crystal; space group; system; method; remark; defect formation enthalpy ΔHf [eV]
TaW2MoS8; Cm; neutral Mo-on-W antisite (site 2 of 2), 24-atom cell, from the pure elements; mBEEF; doubtful: it includes the strain energy of another functional's geometry; -0.23
InGa3Se3S; -; neutral S vacancy in a sheet, 48-atom cell, from the pure elements; DFT-PBEsol; -; 3.08